Calculated properties

When 6.25% Si-substituted polar orthorhombic HfO2 (Pca21) with layer-by-layer dopant filling of adjacent cation planes normal to b (cell and ions relaxed to zero stress, Hf30Si2O64 cell, single-domain state, 1 along the long axis, 3 along P measured from the fluorite phase) is calculated with DFT-LDA (remark: not checked against measurements; linear only in small strains), the piezoelectric stress coefficient e33 is -1.84 C/m², the piezoelectric stress coefficient e31 is -1.81 C/m², the piezoelectric stress coefficient e32 is -1.45 C/m², the piezoelectric stress coefficient e15 is -0.36 C/m² and the piezoelectric stress coefficient e24 is 0.75 C/m².
We ran LAK on r²SCAN geometries on an In atom (bonded to 5 O at 2.09 to 2.31 Å) in InGaZnO4 in a low-density amorphous state at 4.75 g/cm³ (defect-free, melt-quenched sample 2) (remark: such values missed their lab check, which had only other elements; a learned potential made the glass) and found that its indium-115 quadrupolar coupling C_Q is -145 MHz.
When a single Si adatom on Mo(110) is calculated with transition-state theory on r²SCAN+rVV10 (remark: this method missed its lab check on barriers), the hopping rate per path in the easiest direction at 25 °C is 0.39 s⁻¹, the hopping rate per path in the easiest direction at 100 °C is 170 s⁻¹, the hopping rate per path in the easiest direction at 250 °C is 170000 s⁻¹ and the hopping rate per path in the easiest direction at 400 °C is 7.7e+06 s⁻¹.
We ran CCSD(T)//ωB97X-D3(BJ) on gas-phase negative ion formation via e⁻ + RuHF2 → RuHF + F⁻ (remark: not checked against measurements; a ground state's spin is unsure) and found that its 0 K thermochemical threshold energy is 1.44 eV.
When the etch step (*Si)2(*SiH)SiH + HCl(g) → (*Si)(*SiH)SiHCl + *SiH (HCl breaking the Si-Si back bond; doped with As; As in place of a subsurface Si, two bonds from the site) on hydrogen-passivated Si(100)-2×1 surface with one hydrogen atom on each dimer atom (1.18 nm² slab model) is calculated with HSE06-D3(BJ)//r²SCAN+rVV10 (remark: a state is metallic, and so sensitive to the k-mesh; its electronic state is in doubt; its k-points omit Γ, so the gap may be too wide), the calculated electronic band gap of the thin slab prior to the step, with surface states included is 0.00 eV.
We ran r²SCAN on r²SCAN+rVV10 geometries on an F atom (in C4F6; bonded to C; F-C 1.31 Å; one of 2 alike) of reacted hexafluorobutadiene (inserted into a surface Si-O bond) on dried amorphous SiO2, with strained, exposed Si and 1.4 free OH per nm² (coverage 0.69 per nm²) (remark: one small patch, and a learned potential made the glass; the surface is metastable, as it has a lower form; other products may be lower) and found that its Bader effective charge of fluorine in the ground state is -0.65 e, its Q_Bader of F (final state, incl. core-hole charge) is 0.08 e and its core-hole-induced increase in the adsorbate's Bader electron count (overestimates CT) is 0.13.
When AlCl3 adsorbed on bare diamond(100), with symmetric dimers (2×1) (coverage 0.99 per nm², intact) is calculated with r²SCAN+rVV10 (remark: this method missed its lab check; a lower magnetic state wasn't used; partly dissociated, with a bond stretched by over 18%; counts from the monomer, though the vapour can be largely dimers), the ΔE_ads (negative means binding) is -2.29 eV.
We ran DD-PBE0 on HSE06 geometries on Co on the Si site in 4H-silicon carbide (4H polytype, charge 0, spin 1/2, on the hexagonal site of Si, about Cs symmetry, nucleus: Si with 4 C at 1.88 to 1.90 Å, 3.08 Å from the atom with the most spin, mean of 2 alike) (remark: may be spin-contaminated) and found that its net unpaired spin inside the atomic Voronoi polyhedron is 0.002 electrons.
When the reaction star-C4* → CCC* + C* on Si-terminated MnP-type RhSi(011) (axes b < a < c) (star-C4: three bare carbon atoms around a fourth) is calculated with RPBE//rev-vdW-DF2, the activation energy (E_a) relative to the adsorbed reactant state is 0.94 eV.
When the reactant complex of the gas-phase reaction MoH2Cp2 + Si(OH)(NH2)3 → MoH(OSi(NH2)3)Cp2 + H2 (singlet; second reactant: a molecular model of a silanol on nitride; surface modeled: silicon nitride) is calculated with PW6B95-D3(BJ)//ωB97X-D3(BJ) (remark: not checked against measurements), the enthalpy at 298 K with respect to the infinitely separated reactants is -35.6 kJ mol⁻¹.
When the elementary step SiH2N(C(CH3)(NCH(CH3)2))(CH(CH3)2)* → SiH2* + iPr-AMD* over Cu(111) (iPr-amd: N,N'-diisopropylacetamidinate) is calculated with harmonic transition-state theory on optB88-vdW//rev-vdW-DF2 (remark: the same calculation in rev-vdW-DF2 missed its lab check on barriers), the log10 of the forward rate constant in s⁻¹ at 200 °C is 3.8, the log10 of the forward rate constant in s⁻¹ at 300 °C is 5.2, the log10 of the forward rate constant in s⁻¹ at 400 °C is 6.3 and the lg(k_rev/s⁻¹) at 300 °C, site-normalised, unit coverages is 10.0.
When Cu4KSe3 (space group P4/mmm) (relaxed using the r2SCAN functional) is calculated with r²SCAN+SOC + Boltzmann transport with a constant mean free path (remark: the same calculation in r2SCAN missed its lab check; so anisotropic that a polycrystal's value can lie far from the mean), the apparent carrier concentration from the magnitude of the mean Hall coefficient at 295 K is 0.607 ×10²² cm⁻³ and the 295 K Hall mobility per nm of MFP is 3.16 cm²/(V s).
When the 8-cation-layer unsupported (101) slab of polar Pmn2_1 HfO2 (indexed using lattice constants 3.4 × 5.1 × 3.8 Å, uncoated, each face named for its polarity prior to relaxation) is calculated with HSE06 on r²SCAN+rVV10 geometries (remark: not checked against measurements), the bulk energy of the parent phase with respect to monoclinic P21/c bulk is 135.6 meV per cation.
When a vacancy of N in beta-Si3N4 (space group P63/m) (on the N site with 3 Si neighbours at a mean 1.74 Å, net spin 0 μB at charge -1 and 1 μB at charge -2, in a metastable form at charge -2) is calculated with HSE06 hybrid DFT, the mass-weighted atomic displacement between the relaxed -1 and -2 charge states is 1.27 amu^½ Å and the largest single-atom relaxation between charge states -1 and -2 is 0.17 Å.
When L12 Ag3Mg (space group Pm-3m) ((110)-oriented single crystal, current direction [001], completely diffuse boundary scattering at the surfaces) is calculated with r²SCAN + a Boltzmann size-effect model (remark: not checked against measurements; its bulk resistivity comes from a calculation that missed its lab check), the ρ_film (5 nm, 295 K) is 11.8 uOhm cm, the ρ_film (10 nm, 295 K) is 7.62 uOhm cm and the ρ_film (20 nm, 295 K) is 5.31 uOhm cm.
When gaseous FeH(CO)4⁻ (singlet, anion of: tetracarbonylhydridoiron) is calculated with ωB97X-D3(BJ), the largest ∠C–Fe–H is 180 deg.
When the gas-phase dissociative electron attachment e⁻ + SiMe3(nBu) → SiMe3 + nBu⁻ is calculated with PBE0-D3(BJ)//ωB97X-D3(BJ) (remark: not checked against measurements), the 0 K thermochemical threshold energy is 3.79 eV.
We ran r²SCAN on r²SCAN+rVV10 geometries on a C atom (in C6H18N3Sn; bonded to 3 H and N; C-N 1.47 Å) of reacted Sn(NMe2)4 (split into C6H18N3Sn (on Al and Ru) and C2H6N (on Al and Ru)) on clean RuAl(110) (coverage 1.00 × 10¹⁴ cm⁻²) (remark: other products may be lower) and found that its Bader effective charge of carbon in the ground state is 0.26 e, its Q_Bader of C (final state, incl. core-hole charge) is -0.83 e and its core-hole-induced increase in the adsorbate's Bader electron count (overestimates CT) is 0.56.
When the reaction NH* + O* → OH* + N* on Ru/Si-terminated CsCl-type RuSi(110) is calculated with harmonic transition-state theory on RPBE//rev-vdW-DF2, the log10 of the forward rate constant in s⁻¹ at 200 °C, per site at unit coverages is 2.6, the log10 of the forward rate constant in s⁻¹ at 300 °C, per site at unit coverages is 4.5, the log10 of the forward rate constant in s⁻¹ at 400 °C, per site at unit coverages is 5.8 and the lg(k_rev/s⁻¹) at 300 °C, site-normalised, unit coverages is 6.3.
We ran r2SCAN meta-GGA on a Zn atom (bonded to 4 O; 2.67 Å from the defect) at interstitial H (charge -1; as a hydroxyl; nearest metals Ga at 2.2 Å, Ga at 2.4 Å, Zn at 2.4 Å, Zn at 2.6 Å and Zn at 2.7 Å) in amorphous Ga-Zn-O with Ga:Zn = 1:1 (remark: such values missed their lab check; a learned potential made the glass; metals trap two of the electrons, and in HSE06 such forms are almost never as stable as charge +1; includes a lasting rearrangement of the glass) and found that its C_Q (e²qQ/h) of ⁶⁷Zn is 19.3 MHz and its asymmetry parameter of the nuclear quadrupole interaction is 0.21.
When FeBr(CO)2⁺ formation from gas-phase FeBr2(CO)2 (e⁻ + FeBr2(CO)2 → FeBr(CO)2⁺ + Br + 2e⁻) is calculated with ωB97M-V//ωB97X-D3(BJ) (remark: not checked against measurements), the 0 K thermochemical threshold energy is 10.49 eV.
When the reaction Ru(EtCp)2 → C14H17Ru* + H* (by C-H scission, and then H2O leaves to the gas; Ru(EtCp)2 = bis(ethylcyclopentadienyl)ruthenium) at a full inhibitor layer of aniline (bound by aniline + OH* → C6H6N* + H2O; 3.6 per nm²), less one molecule per cell, on wurtzite CoO(0001) with 5.7 bridging OH per nm² (a model of native cobalt oxide) (1.40 nm² surface unit cell, gas-phase pressure of 10 Pa) is calculated with transition-state theory on r²SCAN+rVV10 (remark: not checked against measurements; an unconfirmed saddle; other bonds change too; the reference layer relaxed to a lower form; with estimated vibrations), the base-10 logarithm of the reverse rate coefficient in s⁻¹ at 250 °C is 10.5.
When the reaction Ru(CH2CHCHCH2)(CO)3* + O* → Ru(CO)3* + CH2CHCHCH2O* on Ru(0001) is calculated with r²SCAN+rVV10//rev-vdW-DF2 (remark: this method puts whole depositions too far uphill), the energy of reaction with all species adsorbed separately is 1.01 eV.
When the gas-phase reaction Ba(Me-amd)2 + H2O → Ba(OH)(Me-amd) + HMe-amd (Me-amd: N,N'-dimethylacetamidinato) is calculated with transition-state theory on ωB97M-V//PBE0-D3(BJ) (remark: not checked against measurements; the saddle lies below the separated products; the reactants first form a complex; the barrier from the reactants' complex may be much higher; at the collision or kT/h limit), the log10 k_eff (s⁻¹) per molecule at 100 Pa co-reactant pressure and 200 °C is 7.0.